We ran hybrid DFT (HSE06) on the complex formed by substitutional Hf on the Al site and substitutional Cl on the O site in α-Al2O3 (charge +1, spin 1/2, about C1 symmetry, nucleus: Cl with 3 Al at 2.13 to 2.27 Å and 1 Hf at 2.37 Å, part of the defect, 2.37 Å from the atom with the most spin) and found that its quadrupole coupling eQVzz/h of ³⁵Cl is 14.4 MHz, its field-gradient asymmetry η is 0.77, its net spin on the atom (in its Voronoi cell) is 0.061 electrons, its net p spin on the atom (in its PAW sphere) is -0.006 electrons and its net d spin on the atom (in its PAW sphere) is 0.027 electrons.